Simulation summary

DFT-r2SCAN gives RuCo2Pt5Ni2 (space group P2/m) (remark: doubtful) an arithmetic mean of the Voigt and Reuss shear moduli of 107.7 GPa, a VRH Young's modulus of 280.8 GPa, a Voigt-Reuss-Hill Poisson ratio ν_VRH of 0.304, a speed of sound (longitudinal, polycrystalline) of 4.875 km/s, a speed of sound (shear waves, polycrystal) of 2.586 km/s and a Debye temperature Θ_D from the average sound velocity of 361.1 K.

MACE-MPA-0 (machine-learned potential) gives NaPtO6I (space group P312) an arithmetic mean of the Voigt and Reuss shear moduli of 27.78 GPa, a VRH Young's modulus of 69.16 GPa, an elastic constant C11 of 162.5 GPa, an elastic constant C12 of 60.57 GPa, an elastic constant C13 of 18.11 GPa and an elastic constant C33 of 30.88 GPa.

MACE-MPA-0 (machine-learned potential) gives Cu3AsSeS3 (space group Amm2) an arithmetic mean of the Voigt and Reuss shear moduli of 20.97 GPa, a VRH Young's modulus of 56.31 GPa, a highest zone-center phonon frequency of the computed cell of 283.2 1/cm, an energy relative to the Cm ordering of 2.236 meV per atom, a Voigt-Reuss-Hill Poisson ratio ν_VRH of 0.343 and a speed of sound (longitudinal, polycrystalline) of 4.314 km/s.

SevenNet-l3i5 (machine-learned potential) predicts that CuPtCo2O4 (space group P2/m) has an arithmetic mean of the Voigt and Reuss shear moduli of 36.02 GPa, a VRH Young's modulus of 95.81 GPa, a Voigt-Reuss-Hill Poisson ratio ν_VRH of 0.330, a speed of sound (longitudinal, polycrystalline) of 4.101 km/s, a speed of sound (shear waves, polycrystal) of 2.066 km/s and a Debye temperature Θ_D from the average sound velocity of 311.7 K.

rVV10 predicts that Sb2Se2Te (space group R3m) has an arithmetic mean of the Voigt and Reuss shear moduli of 22.07 GPa, a VRH Young's modulus of 55.46 GPa, an elastic constant C11 of 81.89 GPa, an elastic constant C12 of 22.86 GPa and an elastic constant C13 of 24.87 GPa.

PET-OMat-S (machine-learned potential) gives NbWOs6 (space group P-3m1) an arithmetic mean of the Voigt and Reuss shear moduli of 157.1 GPa, a VRH Young's modulus of 404.5 GPa, an elastic constant C11 of 529.1 GPa, an elastic constant C12 of 225.4 GPa, an elastic constant C13 of 188.2 GPa and an elastic constant C33 of 591.5 GPa.

DFT-r2SCAN gives InAl5As4Bi2 (space group P3m1) (on the lattice of InAl5As4Sb2) an arithmetic mean of the Voigt and Reuss shear moduli of 27.05 GPa, a VRH Young's modulus of 71.36 GPa, an elastic constant C11 of 103.0 GPa, an elastic constant C12 of 50.31 GPa, an elastic constant C13 of 38.30 GPa and an elastic constant C33 of 132.4 GPa.

PET-OMat-S (machine-learned potential) gives CeSc2In3 (space group P4/mmm) an arithmetic mean of the Voigt and Reuss shear moduli of 31.24 GPa, a VRH Young's modulus of 79.64 GPa, an elastic constant C11 of 76.46 GPa, an elastic constant C12 of 39.35 GPa, an elastic constant C13 of 55.10 GPa and an elastic constant C33 of 88.33 GPa.

MACE-MPA-0 (machine-learned potential) gives Ni6In2BiSb (space group P-6m2) an arithmetic mean of the Voigt and Reuss shear moduli of 42.61 GPa, a VRH Young's modulus of 112.9 GPa, an elastic constant C11 of 167.4 GPa, an elastic constant C12 of 108.3 GPa, an elastic constant C13 of 50.54 GPa and an elastic constant C33 of 212.9 GPa.

MACE-MPA-0 (machine-learned potential) predicts that ScIrCo2 (space group P4/mmm) has an arithmetic mean of the Voigt and Reuss shear moduli of 52.32 GPa, a VRH Young's modulus of 141.1 GPa, an elastic constant C11 of 212.1 GPa, an elastic constant C12 of 154.9 GPa, an elastic constant C13 of 136.9 GPa and an elastic constant C33 of 156.7 GPa.

PET-OMat-S (machine-learned potential) gives LaPt4AuGa2 (space group R-3m) an arithmetic mean of the Voigt and Reuss shear moduli of 29.22 GPa, a VRH Young's modulus of 81.05 GPa, an elastic constant C11 of 184.9 GPa, an elastic constant C12 of 124.1 GPa, an elastic constant C13 of 85.31 GPa and an elastic constant C33 of 142.2 GPa.

PET-OMat-S (machine-learned potential) gives V4Fe5Ge (space group P4/mmm) an arithmetic mean of the Voigt and Reuss shear moduli of 55.59 GPa, a VRH Young's modulus of 151.7 GPa, an elastic constant C11 of 220.1 GPa, an elastic constant C12 of 169.2 GPa, an elastic constant C13 of 159.3 GPa and an elastic constant C33 of 264.6 GPa.

MACE-MPA-0 (machine-learned potential) predicts that PdNi2Si4 (space group R-3m) has an arithmetic mean of the Voigt and Reuss shear moduli of 57.06 GPa, a VRH Young's modulus of 152.8 GPa, an elastic constant C11 of 214.2 GPa, an elastic constant C12 of 141.8 GPa, an elastic constant C13 of 102.8 GPa and an elastic constant C33 of 300.4 GPa.

PET-MAD-S 1.6 (machine-learned potential) gives Cs3RhClF5 (space group Cm) an arithmetic mean of the Voigt and Reuss shear moduli of 8.09 GPa, a VRH Young's modulus of 20.09 GPa, a Voigt-Reuss-Hill Poisson ratio ν_VRH of 0.241, a speed of sound (longitudinal, polycrystalline) of 2.457 km/s, a speed of sound (shear waves, polycrystal) of 1.435 km/s and a Debye temperature Θ_D from the average sound velocity of 158.5 K.

MACE-MPA-0 (machine-learned potential) predicts that CoAgRu6 (space group P2/m) has an arithmetic mean of the Voigt and Reuss shear moduli of 127.9 GPa, a VRH Young's modulus of 327.5 GPa, a Voigt-Reuss-Hill Poisson ratio ν_VRH of 0.281, a speed of sound (longitudinal, polycrystalline) of 6.054 km/s, a speed of sound (shear waves, polycrystal) of 3.343 km/s and a Debye temperature Θ_D from the average sound velocity of 459.9 K.

MACE-MPA-0 (machine-learned potential) predicts that vanadium monoselenide (VSe) (space group Cmcm) (remark: doubtful) has an arithmetic mean of the Voigt and Reuss shear moduli of 23.75 GPa, a VRH Young's modulus of 64.74 GPa, a Voigt-Reuss-Hill Poisson ratio ν_VRH of 0.363, a speed of sound (longitudinal, polycrystalline) of 4.285 km/s, a speed of sound (shear waves, polycrystal) of 1.987 km/s and a Debye temperature Θ_D from the average sound velocity of 254.6 K.